Computed values

[HSE] Al3F17Sn2 (space group #8): theoretical least direct gap = 6.33 eV
[r2SCAN+U+rVV10] F4V (space group #139): theoretical least direct gap = 1.96 eV
[HSE] H4O5Sr3 (space group #164): theoretical least direct gap = 5.01 eV
[HSE] Cs4I2O (space group #139): theoretical least direct gap = 2.02 eV
[HSE] BiFO3Ru (space group #9): theoretical least direct gap = 1.47 eV
[HSE] KNaBa2S3 (space group R3m): theoretical least direct gap = 3.69 eV
[r2SCANh] majindeite (Mg2Mo3O8): theoretical least direct gap = 2.78 eV, density = 5.47 g/cm³, energy above competing phases = -70 meV/atom
[r²SCAN] Ba3N3Y (space group #11): theoretical least direct gap = 0.10 eV
[HSE] CrMn3NaTe5 (space group #40): theoretical least direct gap = 0.47 eV
[HSE] rhombohedral FHoO (remark: 4f levels left out): theoretical least direct gap = 6.79 eV
[r2SCANh] O9Sm4Sr3 (space group #146) (remark: 4f levels left out): theoretical least direct gap = 4.80 eV, theoretical band gap with spin-orbit coupling = 4.75 eV
[r²SCAN] Cu2O5Ru (space group #2): theoretical least direct gap = 0.41 eV